First-principles data

Within rSCAN, C4SiTi6V (space group P-6m2) is found to have a magnetic moment of 0.10 μB/atom.